[r2SCAN+rVV10] initially bare ZrN(100), after adsorbing 19.1 O per nm², reaction O(g) → O(surface), 0.84 nm² cell (remark: not checked against measurements; a rebuilt layer, which a real surface needn't reach; the slab may be too thin): mean reaction energy (from zero up to this coverage) = -6.53 eV
[r²SCAN] BP (space group F-43m) doped with Se to 2.7×10²¹ cm⁻³ (6.25% substitution of P), neutral dopants in a periodic supercell, undoped r2SCAN lattice parameters, without SOC (remark: not checked against measurements): Fermi level above the conduction band edge (undoped host with as many electrons in jellium) = 0.469 eV
[PBEsol ΔSCF on r2SCAN+rVV10 geometries] (1̄11) face of monoclinic-phase HfO₂ hydroxylated to 2.3 terminal and 2.3 bridging OH nm⁻² with 2.3 coadsorbed H₂O nm⁻², N atom (in C6H19HfN3; bonded to 2 C and Hf, and to Hf of the surface) of reacted Hf(NMe2)4 (split into C6H19HfN3 (with H from the slab, on Hf and O) and C2H7N (with H from the slab, with no bond to the surface)), surface coverage 0.76 nm⁻² (remark: not checked against measurements; other products may be lower): core-level N 1s binding-energy shift (relative to N bonded to 2 C and Hf in gaseous Hf(NMe2)4) = -0.17 eV
[DD-r2SCAN] h-boron nitride in P6₃/mmc, #194, C_{N} center, net magnetization 1 μB (q = 0), 0 μB (q = -1) (remark: such values missed their lab check): vertical emission energy if radiative (electron capture at charge 0) = 3.18 eV, vertical photoionization energy (electron release from charge -1) = 4.08 eV, vertical emission energy if radiative (hole capture at charge -1) = 2.65 eV, vertical photoionization energy (hole release from charge 0) = 3.56 eV
[r²SCAN] amorphous In-Ga mixed oxide with a molar In-to-Ga ratio of 1:5, Ga atom (bonded to 5 O; 3.75 Å from the defect) at an O vacancy holding one H (charge -1; as H on metal; the missing O was bonded to 3 Ga; nearest metals Ga at 1.4 Å, Ga at 1.9 Å, Ga at 2.0 Å, Ga at 3.2 Å and Ga at 3.5 Å) (remark: such values missed their lab check; a learned potential made the glass; metals trap two of the electrons, and in HSE06 such forms are almost never as stable as charge +1; the sign means little, as η is near 1): quadrupole coupling C_Q of ⁷¹Ga = -10.7 MHz, field-gradient asymmetry η = 0.91
[HSE06] hexagonal gallium nitride, (F_{N}–V_{Ga}) defect complex, lowest-energy configuration for each charge state (remark: not checked against measurements): change in formation energy at a hydrostatic volume change of -1.5% (charge 0) = 83 meV, change in formation energy at a hydrostatic volume change of +1.5% (charge 0) = -100 meV, change in formation energy at -2% biaxial strain in the (001) plane (charge 0) = 103 meV, change in formation energy at +2% biaxial strain in the (001) plane (charge 0) = -260 meV, change in formation energy at -1% strain under uniaxial stress along [100] in the most favourable orientation (charge 0) = 6 meV, change in formation energy at +1% strain under uniaxial stress along [100] in the most favourable orientation (charge 0) = -49 meV
[r2SCAN with half a core hole] amorphous In-Ga-Zn oxide (In:Ga:Zn = 2:3:1), O atom (neighbours Ga at 1.82 Å (which has 4 O), Ga at 1.88 Å (4 O), In at 2.23 Å (6 O); 1.76 Å from the defect) at an O vacancy (charge +2; the missing O was bonded to 1 In and 2 Ga; nearest metals Ga at 1.9 Å, Ga at 2.3 Å, In at 2.5 Å, In at 3.0 Å and Ga at 3.2 Å), 1 eV broadening, energy scale calibrated to ZnO's measured peak (remark: not checked against measurements; a learned potential made the glass): peak cross-section of the O K-edge absorption (1st of 3 peaks) = 1.37 Mb, peak cross-section of the O K-edge absorption (2nd of 3 peaks) = 0.82 Mb, peak cross-section of the O K-edge absorption (3rd of 3 peaks) = 0.42 Mb
[r²SCAN] cubic copper (Cu) in Fm3̄m, #225, substitutional Ta-P pair (both on Cu sites), supercell of 108 sites, pair distance 4.46 Å, ideal sites 4.37 Å apart, 2 shared host neighbours: shortest P-Cu distance = 2.49 Å, displacement of P off the lattice site = 0.06 Å
[PBEsol on rescaled r2SCAN geometries] OsAl in Pm-3m, free-standing 1.82 nm thick (111) film, 21 atomic layers, both faces Al-terminated, 300 K, current along [1-21] (remark: not checked against measurements): ballistic conductance per width (Fermi level shifted by -0.2 eV) = 21.2 G₀/nm, ballistic conductance per width (Fermi level shifted by -0.1 eV) = 20.2 G₀/nm, ballistic conductance per width (Fermi level shifted by +0.1 eV) = 18.8 G₀/nm, ballistic conductance per width (Fermi level shifted by +0.2 eV) = 17.4 G₀/nm
[rev-vdW-DF2//r2SCAN+rVV10] bare wurtzite ZnO(10-10), reaction SiH3* → SiH2* + H* (further dissociation; following SiH3(NiPr2) → SiH3* + NiPr2*; the grafted Si is bonded to one O of the surface), 1.34 nm² cell (remark: not checked against measurements): reaction energy = -0.25 eV, reaction energy (to the product, at the best site found) = -0.47 eV
[optB88-vdW//rev-vdW-DF2] the reaction CO2* → CO* + O* on Ir(211) precovered with 5.5 O per nm², 1.09 nm² cell (remark: not checked against measurements): reaction energy (each species adsorbed separately) = 0.05 eV
[r²SCAN] amorphous Ga-Zn oxide (Ga:Zn = 5:1), O atom (bonded to 3 Ga; 3.80 Å from the defect) at an O vacancy (charge 0; the missing O was bonded to 3 Ga; nearest metals Ga at 1.6 Å, Ga at 1.7 Å, Ga at 2.1 Å, Zn at 2.8 Å and Ga at 3.0 Å) (remark: such values missed their lab check; a learned potential made the glass): quadrupole coupling C_Q of ¹⁷O = 5.24 MHz, field-gradient asymmetry η = 0.85
[r2SCAN+rVV10//rev-vdW-DF2] CNH₂* → NH₂* + C* on Pt(111) (remark: not checked against measurements): reaction energy (each species adsorbed separately) = 0.56 eV
[DD-r2SCAN] 3C-silicon carbide in F4̄3m, #216, Cᵢ center, net magnetization 0 μB (q = +2), 1 μB (q = +1) (remark: a lower electronic state was found; such values missed their lab check): relaxation energy (charge +2, from the geometry of charge +1) = 0.55 eV, Huang Rhys factor (charge +2, from the geometry of charge +1) = 8.6, effective phonon energy (charge +2, along the +2/+1 configuration coordinate) = 60 meV, relaxation energy (charge +1, from the geometry of charge +2) = 0.59 eV, Huang Rhys factor (charge +1, from the geometry of charge +2) = 8.9, effective phonon energy (charge +1, along the +2/+1 configuration coordinate) = 62 meV
[r²SCAN] interstitial O near the a-HfO₂/a-InGaZnO₄ interface, 6.9 Å deep in amorphous InGaZnO₄ measured from interface 2, 0 state with 1 In, 1 O and 1 Zn neighbours, -2 state with 1 Ga and 3 Zn neighbours (remark: one site in one model; a metastable level in HSE06; the glass itself may hold the carrier; includes a wider rearrangement of the stack; the same calculation in HSE06 missed its lab check): transition level above valence band of amorphous InGaZnO4 (0/-1) = 1.34 eV
[HSE06 ΔSCF] amorphous ZrO₂ film on amorphous Al₂O₃, Zr atom (bonded to 6 O at 2.01 to 2.15 Å; 2.2 Å from the defect's centre; 4.7 Å into the amorphous ZrO2 from the other interface) at an O vacancy (charge +2; 5.5 Å into the amorphous ZrO2 from the interface) in a stack (remark: atoms' shifts narrowly missed their lab check; one small model of the interface; includes a wider rearrangement of the stack): core-level Zr 3d binding-energy shift (relative to the same atom without the defect) = 0.18 eV
[optB86b-vdW on r2SCAN geometries] cubic trimolybdenum silicide (Mo₃Si) in Pm3̄n, #223, interstitial Mn diffusion (remark: not checked against measurements): migration barrier (in all three dimensions) = 0.94 eV, solution energy at the highest saddle (against bulk Mn) = 5.71 eV
[r2SCAN ΔSCF] amorphous Ga-Zn mixed oxide with a molar Ga-to-Zn ratio of 1:5, O atom (neighbours Zn at 1.94 Å (which has 3 O), Zn at 1.96 Å (4 O), Zn at 2.01 Å (4 O), Zn at 2.03 Å (4 O); 2.75 Å from the defect) at an O vacancy holding one H (charge -1; as H on metal; the missing O was bonded to 5 Zn; nearest metals Zn at 2.0 Å, Zn at 2.0 Å, Zn at 2.2 Å, Zn at 2.4 Å and Zn at 2.5 Å) (remark: not checked against measurements; a learned potential made the glass; it may ionize in a larger cell; metals trap two of the electrons, and in HSE06 such forms are almost never as stable as charge +1; without the cell's charged background, about 0.2 eV higher per unit of positive charge): core-level O 1s binding-energy shift (relative to its element's mean in the defect-free film) = -0.08 eV
[HSE06+D3(BJ)//r2SCAN+rVV10] 6-atom Al cluster on the clean buckled-dimer Si(100)-p(2×2) surface, most stable cluster geometry obtained, surface reaction not included (remark: the same calculation in r2SCAN+rVV10 missed its lab check; the flat form isn't level): energy to split into adsorbed clusters of 4 and 2 atoms = -0.18 eV
[HSE06-D3(BJ)//r2SCAN+rVV10] (2×1)-reconstructed Ge(100) carrying one H on every dimer atom, etch step (*Ge)2(*GeH)GeCl + Cl(g) → (*Ge)2GeCl2 + *GeH• (Cl• breaking the Ge-Ge dimer bond), simulation cell with a 1.28 nm² cross-section parallel to the surface (remark: not checked against measurements; without the halogen atom's spin-orbit coupling): reaction energy (from the separated reactants to the product) = -1.87 eV
[RPBE//rev-vdW-DF2] HCOOH(ads) → HCO(ads) + OH(ads) on ethylbenzene-precovered Ru(101̄5) (1.8 PhEt per nm²), 1.69 nm² cell, PhEt: ethylbenzene: reverse activation barrier from the separately adsorbed products = 1.39 eV
[PBEsol] (101̄0) face of AlN whose topmost Al atoms each carry one NH₂ and whose topmost N atoms each carry one H, band of the scissor of NH2 bonded to Al and Hf (one mode per cell) at the reacting site before the step N-H* + N-Hf(NH2)3* → (N)2Hf(NH2)2* + NH3 (earlier: HfCl4 binds at N-H and loses Cl as HCl, then NH3 replaces the grafted group's Cl with NH2, releasing HCl (three times)), cell covering 0.9 square nanometres (remark: not checked against measurements; another conformer than in r2SCAN+rVV10; rough, from few k-points): infrared intensity (per cell, summed over both in-plane directions) = 11 km/mol
[RPBE] diffusion of the pair of substitutional Si and a vacancy on Cu sites along the (112)[1-10] symmetric tilt grain boundary in θ-CuAl2 (remark: not checked against measurements): segregation energy from the same defect in bulk CuAl2 (negative if bound) = -0.34 eV
[harmonic transition-state theory on rev-vdW-DF2] surface reaction of acac ligands with adsorbed H₂O to adsorbed Hacac and OH on Rh(100), Hacac: acetylacetone (enol), acac: acetylacetonate (remark: this method missed its lab check on barriers): log10 of the forward rate constant in s⁻¹ (200 °C, per site at unit coverages) = 10.4, log10 of the forward rate constant in s⁻¹ (300 °C, per site at unit coverages) = 10.3, log10 of the forward rate constant in s⁻¹ (400 °C, per site at unit coverages) = 10.3, log10 of the backward rate constant in s⁻¹ (300 °C, per site at unit coverages) = 9.5